{"formula": "Zr4Ti7VMo4", "sg": "C2/m", "case": "distant dopant pair", "xc": "DFT-HSE06", "remark": "doubtful: the cells may differ in a second way, such as a distortion that only some of them made, so their differences needn't come from the stated change", "electronic density of states near the Fermi level (within about 0.4 eV) [states/eV per atom]": 1.013}
{"formula": "MgY2Te4 (001)", "sg": "C2/m", "case": "slab thickness = 13.1 Å", "xc": "DFT-r2SCAN", "valence band maximum below the vacuum level [eV]": 4.80}
{"formula": "MgSnAt4", "sg": "C2/m", "case": "two-dimensional (2D) nanosheet, number of layers: 2", "xc": "HISS+SOC", "theoretical band-gap energy [eV]": 1.77}
{"formula": "MgZrSe2 (10-10)", "sg": "P6_3/mmc", "case": "slab thickness = 9.6 Å", "xc": "DFT-r2SCAN", "work function φ [eV]": 3.83}
{"formula": "Nb3Ru4Ga", "sg": "R-3m", "case": "neutral Nb vacancy (14-fold site), 32-atom cell, from the pure elements", "xc": "DFT-r2SCAN", "formation enthalpy [eV]": 1.11}
{"formula": "SrCrO4", "sg": "I4_1/a", "case": "vanadium substituting for chromium, 12.5% V doping", "xc": "r2SCAN+rVV10", "total magnetization of the cell [Bohr magnetons]": 1, "maximum spin magnetic moment on a single atom [Bohr magnetons]": 0.207}
{"formula": "Ti3FeRh2 (110)", "sg": "P4/mmm", "case": "slab thickness = 4.1 Å", "xc": "HISS", "theoretical band-gap energy [eV]": 0.00}
{"formula": "Sc3AsSe2 (010)", "sg": "C2/m", "case": "slab thickness = 17.2 Å", "xc": "DFT-PBEsol", "electronic density of states near the Fermi level (within about 0.2 eV) [states/eV per atom]": 0.534}
{"formula": "Y4AlSe2", "sg": "Cmcm", "xc": "DFT-r2SCAN", "electronic density of states near the Fermi level (within about 0.4 eV) [states/eV per atom]": 0.643}
{"formula": "HfNb2TiO8 (010)", "sg": "Cmm2", "case": "slab thickness = 10.1 Å", "xc": "DFT-PBEsol", "remark": "doubtful: the cells may differ in a second way, such as a distortion that only some of them made, so their differences needn't come from the stated change", "surface energy per unit area [J/m^2]": 0.84}
{"formula": "ZrSnTe4", "sg": "Imma", "case": "neutral missing tin atom (V_Sn), calculated in a cell of 24 atoms", "xc": "DFT-HSE06", "electronic density of states near the Fermi level (within about 0.4 eV) [states/eV per atom]": 0.507}
{"formula": "cubic perovskite BaNbO3", "sg": "Pm-3m", "case": "cadmium substituting for niobium (Cd_Nb), on 1 of 8 sublattice sites", "xc": "r2SCAN+SOC", "electronic density of states near the Fermi level (within about 0.4 eV) [states/eV per atom]": 0.254}
{"formula": "brownmillerite Sr2In2O5", "sg": "Ima2", "case": "zirconium substituting for indium (Zr_In) (6-fold site), on 1 of 8 sublattice sites", "xc": "DFT-r2SCAN", "a-axis length [Å]": 15.95, "unit-cell parameter b [Å]": 6.052, "unit-cell edge length c [Å]": 5.848, "average nearest-neighbor distance at the 6-coordinate dopant site [Å]": 2.100, "ΔV_atom/V_atom [%]": 0.550}
{"formula": "Mg3Y3AgCuZn", "sg": "P-6", "case": "neutral zinc interstitial (Zn_i), 27-atom simulation cell, with respect to the elemental phases", "xc": "DFT (LDA)", "remark": "doubtful: it includes the strain energy of another functional's geometry", "formation enthalpy [eV]": 0.19}
{"formula": "Zr2Pt2AlBi", "sg": "Fdd2", "case": "Co substituting for Pt, 1 in 8", "xc": "r2SCAN+rVV10", "substitutional energy [eV]": 2.27}
{"formula": "CaMg3Al8", "sg": "P3m1", "xc": "DFT-HSE06", "electronic density of states near the Fermi level (within about 0.4 eV) [states/eV per atom]": 0.378}
{"formula": "purple plague (AuAl2)", "case": "gallium substituting for aluminum (Ga_Al), on 1 of 16 sublattice sites", "xc": "DFT-HSE06", "electronic density of states near the Fermi level (within about 0.4 eV) [states/eV per atom]": 0.251}
{"formula": "Zr3Nb2MoN6", "sg": "P-6m2", "case": "neutral molybdenum on the zirconium site (Mo_Zr) (site 2 of 2), 48-atom simulation cell, with respect to the elemental phases", "xc": "MACE-MPA-0 (machine-learned potential)", "formation enthalpy [eV]": 2.98}
{"formula": "RbTeF6", "case": "slab cut parallel to the (11-20) plane, thickness t ≈ 8 Å (ordered-cell indices), Br substitution at the outermost F sites", "xc": "DFT-r2SCAN", "work function φ [eV]": 7.04}
{"formula": "HfI4", "sg": "P-1", "case": "neutral missing hafnium atom (V_Hf), Hf-rich limit, 30-atom supercell", "xc": "DFT-PBEsol", "remark": "doubtful: it includes the strain energy of another functional's geometry", "formation enthalpy [eV]": 5.48}
{"formula": "clinopyroxene MgGeO3", "sg": "C2/c", "case": "molybdenum substituting for magnesium (Mo_Mg) (site 2 of 2), 12.5% Mo doping", "xc": "DFT-PBEsol", "remark": "doubtful: the moment doesn't fit the electron count, so bands are partly filled on this k-mesh", "total magnetization of the cell [Bohr magnetons]": 2.963, "maximum spin magnetic moment on a single atom [Bohr magnetons]": 1.824}
{"formula": "IrSn2Pb2", "sg": "Pnc2", "xc": "LAK", "electronic density of states near the Fermi level (within about 0.4 eV) [states/eV per atom]": 0.436, "excess enthalpy over a mechanical mixture of P4/nbm IrSn4 and P4/nbm IrPb4 [meV atom⁻¹]": 12.67}
{"formula": "Zr2MoCu (110)", "sg": "P4/mmm", "case": "slab thickness = 7.1 Å", "xc": "DFT-PBEsol", "work function φ [eV]": 4.27}
{"formula": "MgCu2O4", "sg": "Imma", "case": "nitrogen substituting for oxygen (N_O) (next to 2 Cu and 2 Mg), 6.25% N doping", "xc": "DFT-PBEsol", "electronic density of states near the Fermi level (within about 0.4 eV) [states/eV per atom]": 0.711, "spin polarization around the Fermi energy [%]": -5.92, "maximum spin magnetic moment on a single atom [Bohr magnetons]": 0.737}